- a-SiO2 with a surface OH coverage of 4.1 per nm², reaction O-H* + MoOCl4 → O-MoOCl3* + HCl at a full inhibitor layer of ethanol (bound by EtOH + OH* → C2H5O* + H2O; 3.4 per nm²), less one molecule per cell,, 1.45 nm² periodic slab model: HSE06-D3(BJ)//r²SCAN+rVV10 (remark: not checked against measurements; an unconfirmed saddle; one patch of a glass that a learned potential made; the slab has a lower form) energy of the transition state with respect to the separated reactants -0.18 eV, surface reaction barrier starting from the adsorbed state 0.87 eV, ETS(inhibited) − ETS(uninhibited), each at its best site 0.23 eV
- bare Ru(0001), reaction [C4H10O3P]H* + Hf(MeCp)2Me(OMe) → [C4H10O3P]Hf(MeCp)2(OMe)* + CH4 (Hf(MeCp)2Me(OMe) = methoxo(methyl)bis(methylcyclopentadienyl)hafnium) at a full inhibitor layer of butylphosphonic acid (bound by BuPO3H2 → PC4H10O3* + ½ H2; 5.7 per nm²), 1.57 nm² cell: optB88-vdW//r²SCAN+rVV10 (remark: not checked against measurements; from a constrained structure, not a true saddle; its electronic state is in doubt; the reference layer relaxed to a lower form) energy of the transition state with respect to the separated reactants 5.78 eV, surface reaction barrier starting from the adsorbed state 6.68 eV
- clean Mo(110) surface, reaction TaCl5 → TaCl4* + Cl* at a full inhibitor layer of aniline (bound by aniline → C6H6N* + ½ H2; 2.6 per nm²), 1.54 nm² periodic slab model: rev-vdW-DF2//r²SCAN+rVV10 (remark: not checked against measurements; an unconfirmed saddle; the inhibitors move aside, over an unknown barrier) energy of the transition state with respect to the separated reactants 0.85 eV, surface reaction barrier starting from the adsorbed state 1.72 eV
- amorphous Al2O3 with 7.2 OH per nm², reaction [C6H13S]* + MoCl5 → Cl* + [C6H13S]MoCl4 at a full inhibitor layer of hexanethiol (bound by HexSH + OH* → C6H13S* + H2O; 4.5 per nm²), less one molecule per cell,, 1.11 nm² cell: optB88-vdW//r²SCAN+rVV10 (remark: not checked against measurements; a higher saddle may lie on the way; from a constrained structure, not a true saddle; one patch of a glass that a learned potential made; the products lie above the transition state; the slab has a lower form; the top may be a constrained point on the way into the layer) energy of the transition state with respect to the separated reactants -0.90 eV
- a-Si3N4 slab terminated by NH2 (4.3 nm⁻²) and NH (4.3 nm⁻²), reaction N-H* + HfCp(NMe2)3 → N-Hf(C5H5)(NMe2)2* + HNMe2 (HfCp(NMe2)3 = (cyclopentadienyl)tris(dimethylamido)hafnium) at a full inhibitor layer of 1,2,4-triazole (bound by triazole + NH2* → C2H2N3* + NH3; 3.4 per nm²), less one molecule per cell,, 1.16 nm² periodic slab model: HSE06-D3(BJ)//r²SCAN+rVV10 (remark: not checked against measurements; a lower path may exist; an unconfirmed saddle; its edge-sharing tetrahedra may be unusually reactive; one patch of a glass that a learned potential made; the slab has a lower form) energy of the transition state with respect to the separated reactants 0.24 eV, surface reaction barrier starting from the adsorbed state 1.48 eV, ETS(inhibited) − ETS(uninhibited), each at its best site 0.83 eV
- a-HfO2 with a surface OH coverage of 6.7 per nm², reaction O-H* + Hf(MeCp)2Me(OMe) → O-Hf(MeCp)2Me* + MeOH (Hf(MeCp)2Me(OMe) = methoxo(methyl)bis(methylcyclopentadienyl)hafnium) at a full inhibitor layer of butylphosphonic acid (bound by BuPO3H2 + OH* → PC4H10O3* + H2O; 3.3 per nm²), less one molecule per cell,, 1.19 nm² periodic slab model: optB88-vdW//r²SCAN+rVV10 (remark: not checked against measurements; from a constrained structure, not a true saddle; one patch of a glass that a learned potential made) energy of the transition state with respect to the separated reactants -0.54 eV, surface reaction barrier starting from the adsorbed state 0.86 eV, ETS(inhibited) − ETS(uninhibited), each at its best site 0.23 eV
- Cl-capped silicon (100)-(2×1) surface, one Cl on each atom of the dimers, reaction Cl* + SiMe3(NMe2) → NMe2* + SiMe3Cl (SiMe3(NMe2) = (dimethylamino)trimethylsilane), 1.18 nm² periodic slab model: ωB97M-V//r²SCAN+rVV10 (remark: r2SCAN+rVV10 missed its lab check on barriers; a higher saddle may lie on the way) energy of the transition state with respect to the separated reactants 1.07 eV
- clean TiN (100) facet, reaction Mo(cht)(CO)3 → C10H7MoO3* + H* (by C-H scission, on the surface's metal atoms; Mo(cht)(CO)3 = tricarbonyl(cycloheptatriene)molybdenum) at a full inhibitor layer of butanethiol (bound by BuSH → C4H9S* + ½ H2; 5.6 per nm²), 1.78 nm² periodic slab model: optB88-vdW//r²SCAN+rVV10 (remark: not checked against measurements; from a constrained structure, not a true saddle; other bonds change too; the inhibitors move aside, over an unknown barrier; the reference layer relaxed to a lower form) energy of the transition state with respect to the separated reactants 6.60 eV, ETS(inhibited) − ETS(uninhibited), each at its best site 7.05 eV
- bare W(110), reaction Mo(PhEt)2 → C16H19Mo* + H* (by C-H scission; Mo(PhEt)2 = bis(ethylbenzene)molybdenum), 1.13 nm² cell: optB88-vdW//r²SCAN+rVV10 (remark: r2SCAN+rVV10 missed its lab check on barriers; a structure isn't fully relaxed; crowded by its periodic images) energy of the transition state with respect to the separated reactants -2.89 eV